Computed values

## NaAlGe$_{3}$O$_{8}$ (space group Cm)
r2SCAN results
D$_{calc}$: 4.92 g/cm3
signed distance to the hull of all other phases (positive above): 12 meV per atom
cohesive energy E$_{c}$: 5.14 eV per atom

## ThTaN3 (space group R3c)
r2SCAN results
D$_{calc}$: 11.39 g/cm3
cohesive energy E$_{c}$: 7.35 eV per atom

## Ca$_{3}$BN$_{3}$ (space group P4/mmm)
r2SCAN results
D$_{calc}$: 2.82 g/cm3
signed distance to the hull of all other phases (positive above): -53 meV per atom
cohesive energy E$_{c}$: 5.10 eV per atom

## ZrNi4Ir (space group F-43m)
PBE results
D$_{calc}$: 11.13 g/cm3
signed distance to the hull of all other phases (positive above): 2 meV per atom
cohesive energy E$_{c}$: 5.81 eV per atom
DOS at the Fermi level: 0.89 per eV per atom

## Ho4NiBi3 (space group Pmm2), no spin
r2SCAN results
D$_{calc}$: 9.69 g/cm3
DOS at the Fermi level: 0.414 per eV per atom

## strontium calcium oxide (SrCaO$_{2}$) (space group R$\bar{3}$m)
r2SCAN results
D$_{calc}$: 4.30 g/cm3
signed distance to the hull of all other phases (positive above): 29 meV per atom
cohesive energy E$_{c}$: 5.45 eV per atom

## intermetallic SrRhGa (space group P2$_{1}$3)
r2SCAN+rVV10 results
D$_{calc}$: 6.04 g/cm3
signed distance to the hull of all other phases (positive above): 115 meV per atom
cohesive energy E$_{c}$: 4.17 eV per atom
DOS at the Fermi level: 0.46 per eV per atom

## Cu2ZrCl6 (space group C2)
r2SCAN results
D$_{calc}$: 3.32 g/cm3
signed distance to the hull of all other phases (positive above): 27 meV per atom
cohesive energy E$_{c}$: 3.76 eV per atom

## copper metavanadate (CuV$_{2}$O$_{6}$) (space group P$\bar{1}$)
r2SCAN+U results
D$_{calc}$: 3.93 g/cm3
signed distance to the hull of all other phases (positive above): -12 meV per atom

## tantalum sulfide (Ta$_{3}$S$_{2}$) (space group Aem2)
r2SCAN results
D$_{calc}$: 11.00 g/cm3
signed distance to the hull of all other phases (positive above): -46 meV per atom
cohesive energy E$_{c}$: 6.84 eV per atom
DOS at the Fermi level: 0.07 per eV per atom

## α-tin monosulfide (space group Pnma)
r2SCAN results
D$_{calc}$: 4.70 g/cm3
cohesive energy E$_{c}$: 3.52 eV per atom
observed: density = 5.2 g/cm³ (orthorhombic), cohesive energy = 682 kJ/mol (heats of formation)

## TiSiTe (space group P4/nmm)
r2SCAN+D4 results
D$_{calc}$: 5.55 g/cm3
signed distance to the hull of all other phases (positive above): 11 meV per atom
DOS at the Fermi level: 0.32 per eV per atom

## niobium disulfide (NbS$_{2}$) (space group P6$_{3}$/mmc)
PBE results
D$_{calc}$: 3.96 g/cm3
signed distance to the hull of all other phases (positive above): -15 meV per atom
cohesive energy E$_{c}$: 5.43 eV per atom
DOS at the Fermi level: 0.94 per eV per atom
observed: density = 4.41 g/cm³ (hexagonal); NbS2 (phase not stated): cohesive energy = 5.68 eV per atom

## InAsO4·H2O (space group P-1)
r2SCAN results
D$_{calc}$: 4.56 g/cm3
signed distance to the hull of all other phases (positive above): -13 meV per atom
cohesive energy E$_{c}$: 4.11 eV per atom
observed: InAsO4(H2O) (triclinic): density = 4.598 g/cm³ (calculated from X-ray cell)

## sulvanite copper niobium selenide
r2SCAN+rVV10 results
D$_{calc}$: 5.63 g/cm3
signed distance to the hull of all other phases (positive above): -72 meV per atom
cohesive energy E$_{c}$: 4.32 eV per atom

## potassium cobalt oxide (KCoO$_{2}$) (space group R$\bar{3}$m)
r2SCAN+rVV10 results
D$_{calc}$: 4.97 g/cm3
cohesive energy E$_{c}$: 4.38 eV per atom
observed: KCoO2 (tetragonal, P4/nmm): density = 3.65 g/cm³ (powder, directly measured, not X-ray density)